orthorhombic Ga3NAs2(100) (Imm2, orthorhombic) (slab thickness = 7.6 Å) was studied in PBEsol+D3(BJ), where its E_vac − E_VBM equals 5.25 eV.
hexagonal Al3Ga3Pt4La2 (P6/mmm, hexagonal) was studied in PET-MAD-S 1.6 (machine-learned potential), where its compression modulus equals 107 GPa.